Computed values

| Compound | Space group | Case | Functional | Remark | Result | experimental value |
|---|---|---|---|---|---|---|
| Ag3Co2Ru3 | Amm2, no. 38 | - | MACE-MPA-0 (machine-learned potential) | doubtful: it relaxed to a cell whose proportions differ from the given one's by over 8% | volume 15 Å³/atom | - |
| As6Ga4In3Sb | Cm, no. 8 | (001) in-plane biaxial strain of +2% | DFT (r2SCAN) | - | lattice constant a 18.70 Å; lattice constant b 4.261 Å; lattice constant c 10.17 Å; density 5.306 g/cm³; mean distance to the nearest neighbour 2.529 Å; shortest distance from Ga to its first shell of neighbours 2.462 Å | - |
| C5H5Cl3Hf | P21/m, no. 11 | 1.5 GPa | PET-OMat-S+D3(BJ) (machine-learned potential) | - | volume 13 Å³/atom | - |
| F6InTl | R-3, no. 148 | - | WC | - | mean electron effective mass 0.52 m_e | - |
| V3In | P63/mmc | - | hybrid DFT (HSE06) | - | formation energy 0.1 eV/atom | - |
| Nb11W | Immm, no. 71 | 5 GPa | DFT (r2SCAN) | - | lattice constant a 4.608 Å; lattice constant b 9.215 Å; lattice constant c 9.808 Å; density 9.616 g/cm³; mean distance to the nearest neighbour 2.800 Å; shortest distance from W to its first shell of neighbours 2.784 Å | - |
| cubic MgO2 | - | - | TM | - | formation energy -1.9 eV/atom | formation enthalpy -148.9 kcal/mol, or -2.152 eV/atom (298 K) |
| Ga2TeSe2 | P1 | -2.4% biaxial strain in the (001) plane | DFT (r2SCAN) | - | lattice constant a 6.733 Å; lattice constant b 6.761 Å; lattice constant c 6.963 Å; density 5.329 g/cm³; mean distance to the nearest neighbour 2.419 Å; shortest distance from Se to its first shell of neighbours 2.331 Å | - |